We ran PBE-D4 on Ni(cyanogen)[Pt(CN)4] and found that its SO$_{2}$ binding energy is 58.8 kJ/mol, its N$_{2}$O binding energy is 29.2 kJ/mol, its mass per unit volume is 1.66 g/cm^3 and its diameter of the largest free sphere (D$_{f}$) is 3.8 Å.